First-principles data

KTaO3 with the perovskite structure ((001) film at +2% biaxial strain, space group Amm2, pseudocubic axes a ≤ b, single domain at 0 K and fixed strain) was studied in DFT-PBEsol (remark: the same calculation in r2SCAN+rVV10 missed its lab check; the cell is polar, so this may be a frozen ferroelectric's response; the soft mode is very sensitive to the pseudopotentials), where its lowest principal static permittivity equals 32.2, its middle principal static permittivity equals 45.0 and its highest principal static permittivity equals 52.2. Al(CH3CH(CH2)CH3)3F adsorbed on Al-terminated RuAl(100) was studied in r2SCAN+rVV10//rev-vdW-DF2 (remark: the same calculation in rev-vdW-DF2 missed its lab check), where its formation energy (against Al(s), CH4(g), HF(g) and H2(g)) equals 4.46 eV. antipolar o-ZrO2 (Pbca) with 6.25% Sc cation substitution compensated by 1.56% vacancies on the O sublattice (epitaxially strained to the (001) plane of the polar phase at +3% biaxial strain, in its own lowest-energy orientation, single Zr30Sc2O63 SQS) was studied in DFT-r2SCAN (remark: not checked against measurements), where its shortest edge of the pseudocubic cell equals 4.928 Å, its middle edge of the pseudocubic cell equals 5.223 Å and its longest edge of the pseudocubic cell equals 5.434 Å. An In atom (bonded to 6 O; 3.80 Å from the defect) at interstitial H (charge +1; as a hydroxyl; nearest metals Zn at 2.5 Å, In at 2.7 Å, In at 2.8 Å, In at 3.2 Å and In at 3.2 Å) in non-crystalline In–Ga–Zn oxide with [In]:[Ga]:[Zn] = 2:1:1 was studied in HSE06 on r2SCAN geometries (remark: such values missed their lab check, which had only other elements; a learned potential made the glass), where its quadrupole coupling C_Q of ¹¹⁵In equals -253 MHz.